InCl3, sheet by rSCAN => CBM depth below vacuum 4.07 eV
ordered Mg0.25Hg0.5Zn0.25Se in I-42m, tetragonal by PBE (remark: doubtful: it includes the strain energy of another functional's geometry) => energy difference ΔE with respect to the Pmm2 ordered configuration 3.623 meV/atom